Calculated properties

compound	space group	theory	constant-volume specific heat capacity at 298 K [J/(g K)]
Ag2MnSnS4	I-42m, No. 121	r²SCAN	0.357
Ga2V2O7	C2/c, No. 15	r2SCAN+U	0.572
Sr5P8	C2/m	r2SCAN+rVV10	0.427
KSnPS4	P21/c, No. 14	r²SCAN	0.489
MnSc2CrO6	P21/c, No. 14	r2SCAN+U	0.634
AgAlSiO4	I-4, No. 82	r²SCAN	0.520
ZnO	P63mc	r²SCAN	0.489
RbEu(SO4)2	C2/c, No. 15	r²SCAN	0.468
MnFe2Sb2(PO4)6	R-3, No. 148	r2SCAN+U	0.577
Hg3Se2Cl2	I213, No. 199	r2SCAN+rVV10	0.204
Rb2PO3F	Pnma, No. 62	r²SCAN	0.495
Y3AgSiS7	P63	r²SCAN	0.427
Zn(BF4)2	C2/c, No. 15	r2SCAN+rVV10	0.788
TaCl4F	I-4, No. 82	r2SCAN+rVV10	0.393
HgZnSeS	R3m	r2SCAN+rVV10	0.249
Sr3BiAs	Pmmn, No. 59	r2SCAN+rVV10	0.223